| Compound | Symmetry | System | Method | Remark | Result |
|---|---|---|---|---|---|
| HfZrSe4 | P-3m1 | neutral Se vacancy (next to 3 Hf), 24-atom cell, from the pure elements | PBE+D3(BJ) | - | defect formation energy 3.9 eV |
| ZnGeCSe | R3m | - | DFT-PBE | doubtful | DOS near E$_{F}$ (about ±0.2 eV) 0.030 states/eV per atom |
| ordered Sb$_{2}$Se$_{1.5}$Te$_{1.5}$(110) surface | P$\bar{1}$, No. 2 | 7.0 Å film | PET-OMAD-S (machine-learned potential) | - | surface formation energy 0.2 J m-2 |
| CaBi$_{2}$(001) surface | Cmcm, No. 63 | 11.3 Å film | DFT-r2SCAN | - | DOS near E$_{F}$ (about ±0.2 eV) 0.640 states/eV per atom |
| PbSnBr6 | R3 | sheet, 1 layer | HSEsol | - | calculated lowest direct bandgap 2.717 eV |
| cubic palladium diselenide | - | I-on-Se substitution (I$_\text{Se}$), 1 in 16 | DFT-r2SCAN | - | DOS near E$_{F}$ (about ±0.4 eV) 0.556 states/eV per atom |
| Ge$_{2}$N$_{2}$O(010) surface | Cmc2$_{1}$, No. 36 | 5.8 Å film | DFT-PBEsol | - | ionization potential (IP) 6.4 eV |
| ordered Sn$_{0.75}$Ge$_{0.25}$Te | R3m, No. 160 | - | DFT-PBEsol | - | formation energy per atom -0.2 eV atom⁻¹ |
| In3Al2GaSe6 | - | sheet | PET-MAD-S 1.6 (machine-learned potential) | doubtful: the cell and its end members may not have kept one structure | E$_{mix}$ (reference: InGaSe$_{2}$ and InAlSe$_{2}$ sheets of the same type) -3.941 meV atom⁻¹ |
| lithium metatitanate (Li$_{2}$TiO$_{3}$) | Immm, No. 71 | (010) facet, 5.9 Å film | DFT-PBEsol | - | surface formation energy 1.0 J m-2 |
| rock-salt MnO | Fm-3m | (110) surface, 9.4 Å film | DFT-PBE | not the ground state | average nearest-neighbor distance ⟨d$_{NN}$⟩ 2.132 Å; film thickness (nucleus to nucleus) 7.664 Å; smallest interatomic separation 2.043 Å |
| iron diantimonide (FeSb$_{2}$) | Pnnm, No. 58 | (001) facet, 7.8 Å film | DFT (LDA) | doubtful | DOS near E$_{F}$ (about ±0.2 eV) 0.952 states/eV per atom |